Computed values

According to r2SCAN, cubic CoSi2 (Fm-3m) (fluorite-type structure, in shear on (001) along [110], other stresses relaxed) (remark: the structure may change to another form before the highest stress; past the first instability in r2SCAN) has a d(Co–Si) of the most stretched bond at shear strain γ = 31.5% of 2.548 Å, a d(Co–Si) of the most stretched bond at shear strain γ = 35% of 2.597 Å, a d(Co–Si) of the most stretched bond at shear strain γ = 38.5% of 2.663 Å, a d(Co–Si) of the most stretched bond at shear strain γ = 40.2% of 2.696 Å and a d(Co–Si) of the most stretched bond at shear strain γ = 42% of 3.063 Å.